Task: estimate the rVV10 result for Zr4S2Se5Te (P3m1).
Answer: min. optical phonon freq. at Γ (imag. as negative) 17.18 cm-1

Q: What does GGA-PBEsol give for TaTi2W3 (Amm2)?
A: The min. optical phonon freq. at Γ (imag. as negative) is 125.5 cm-1, the electron-phonon coupling strength λ is 0.704 and the mean free path of electrons at 300 K is 3.087 nm.